Simulation summary

LAK on r2SCAN geometries run on a-InGaZnO₄ (cooling rate 3 K/ps), In atom (neighbours O at 2.12, 2.13, 2.16, 2.18 and 2.23 Å; nearest metal Zn at 2.90 Å; 4.95 Å from the defect) at an O vacancy (charge +1; the missing O was bonded to 1 In, 1 Ga and 1 Zn; nearest metals Ga at 1.9 Å, In at 2.1 Å, Zn at 2.2 Å, Ga at 3.6 Å and Ga at 3.7 Å) (remark: not checked against measurements; a learned potential made the glass; the isotropic part lacks core polarization; this form is never the stable one in HSE06) finished: Fermi contact term for ¹¹⁵In = 103 MHz, smallest-magnitude eigenvalue of the In-115 hyperfine matrix = 100 MHz, A_mid(¹¹⁵In) (hyperfine principal value of intermediate magnitude) = 100 MHz, A_max(¹¹⁵In) (hyperfine principal value of largest magnitude) = 108 MHz